Calculated properties

| Compound | Space group | Case | Functional | Remark | Isotropic ¹⁷⁷Hf hyperfine coupling a [MHz] | Axial ¹⁷⁷Hf hyperfine coupling b (A∥ = a + 2b) [MHz] |
|---|---|---|---|---|---|---|
| monoclinic HfO2 | P21/c, #14 | complex formed by Zr on the Hf site and Y on the Hf site, charge +1, spin 1, about C1 symmetry, nucleus: Hf with 7 O at 2.06 to 2.18 Å, 2.17 Å from the atom with the most spin | PBEsol on HSE06 geometries | the isotropic part lacks core polarization | -6.83 | -0.15 |
| tetragonal Hf1 O4 Si1 | I41/amd, #141 | complex formed by an O-site vacancy and Ti on the Hf site, charge -2, spin 1, about Cs symmetry, nucleus: Hf with 7 O at 2.07 to 2.27 Å, 3.28 Å from the atom with the most spin | hybrid DFT (HSE06) | hardly checked against measurements for such a metal; the isotropic part lacks core polarization | 7.25 | 1.43 |